Within TASK, O-deficient site (V_O) with added N close to the a-HfO2/a-SiO2 interface (1.2 Å deep in a-HfO2, measured from interface 1) (remark: one site in one model; includes a wider rearrangement of the stack; the same calculation in HSE06 missed its lab check) is found to have a transition level above valence band of amorphous HfO2 (+2/-1) of 1.40 eV.